Calculated properties

With r2SCAN+rVV10, we obtain for Si-Mg-O-N glass (cation ratio Si:Mg = 88:12, N/(N+O) = 0.59) (remark: a learned potential made the glass; this method failed its lab check; its conductivities tend to be low) a thermal conductivity (Allen-Feldman, 100 K) of 0.476 W/m-K, a thermal conductivity (Allen-Feldman, 150 K) of 0.748 W/m-K, a thermal conductivity (Allen-Feldman, 200 K) of 0.954 W/m-K, a thermal conductivity (Allen-Feldman, 250 K) of 1.11 W/m-K, a thermal conductivity (Allen-Feldman, 400 K) of 1.38 W/m-K and a thermal conductivity (Allen-Feldman, 500 K) of 1.47 W/m-K.
Calculations on Si–Sb–Te glass (25 at.% Si, 7 at.% Sb and 68 at.% Te) with r2SCAN+rVV10 (remark: a learned potential made the glass; this method failed its lab check; its conductivities tend to be low) yield a thermal conductivity (Allen-Feldman, 100 K) of 0.105 W/m-K, a thermal conductivity (Allen-Feldman, 150 K) of 0.110 W/m-K, a thermal conductivity (Allen-Feldman, 200 K) of 0.113 W/m-K, a thermal conductivity (Allen-Feldman, 250 K) of 0.114 W/m-K, a thermal conductivity (Allen-Feldman, 400 K) of 0.115 W/m-K and a thermal conductivity (Allen-Feldman, 500 K) of 0.116 W/m-K.
Calculations on amorphous Al50Si39Mg11 oxide with r2SCAN+rVV10 (remark: a learned potential made the glass; this method failed its lab check; its conductivities tend to be low) yield a thermal conductivity (Allen-Feldman, 100 K) of 0.502 W/m-K, a thermal conductivity (Allen-Feldman, 150 K) of 0.749 W/m-K, a thermal conductivity (Allen-Feldman, 200 K) of 0.929 W/m-K, a thermal conductivity (Allen-Feldman, 250 K) of 1.06 W/m-K, a thermal conductivity (Allen-Feldman, 400 K) of 1.28 W/m-K and a thermal conductivity (Allen-Feldman, 500 K) of 1.36 W/m-K.
With r2SCAN+rVV10, we obtain for NbLaBiSiO$_x$ glass (Nb:La:Bi:Si = 65:18:12:5) (remark: a learned potential made the glass; this method failed its lab check; its conductivities tend to be low) a thermal conductivity (Allen-Feldman, 100 K) of 0.357 W/m-K, a thermal conductivity (Allen-Feldman, 150 K) of 0.480 W/m-K, a thermal conductivity (Allen-Feldman, 200 K) of 0.569 W/m-K, a thermal conductivity (Allen-Feldman, 250 K) of 0.633 W/m-K, a thermal conductivity (Allen-Feldman, 400 K) of 0.741 W/m-K and a thermal conductivity (Allen-Feldman, 500 K) of 0.775 W/m-K.